Calculations on B₂Al₄P₅As (P3m1, trigonal) (+1.5% biaxial (0001) strain at constant perpendicular cell length) with HSE yield a lowest optical phonon at the zone centre (negative if imaginary) of 63.67 cm⁻¹.
With GGA-PBEsol, we obtain for AlB2-type ZrB2 (P6/mmm) (-0.5% biaxial strain in the (10-10) plane) a lowest optical phonon at the zone centre (negative if imaginary) of 464.6 cm⁻¹.
With GGA-PBEsol, we obtain for TiO (P-62m) (+4.5% biaxial strain in the (0001) plane, other dimensions held) a lowest optical phonon at the zone centre (negative if imaginary) of 237.4 cm⁻¹.
With GGA-PBEsol, we obtain for tetragonal scheelite BiVO4 (I41/a) (+2% uniaxial strain along [001], other dimensions held) a lowest optical phonon at the zone centre (negative if imaginary) of 55.77 cm⁻¹, a mean electronic relative permittivity of 7.074, a long-wavelength refractive index (mean over directions) of 2.660 and a birefringence (extraordinary less ordinary index) of -0.225. In experiments on unstrained BiVO4 (phase not stated), the refractive index is 2.45 (at 670 nm, mean index).
Calculations on Ca2LaTaO6 (R-3) with SevenNet-0 (machine-learned potential) yield a lowest optical phonon at the zone centre (negative if imaginary) of 120.4 cm⁻¹.
Calculations on HfPt (P4/nmm, tetragonal) with GGA-PBEsol yield a lowest optical phonon at the zone centre (negative if imaginary) of 68.99 cm⁻¹.
Calculations on Zn4SSeTe2 (Cm) with Stillinger-Weber (force field) yield a lowest optical phonon at the zone centre (negative if imaginary) of 78.92 cm⁻¹.
Calculations on CaPdSn (P4/nmm, tetragonal) (at the lattice parameters of CaNiSn) with GGA-PBEsol yield a lowest optical phonon at the zone centre (negative if imaginary) of 64.62 cm⁻¹.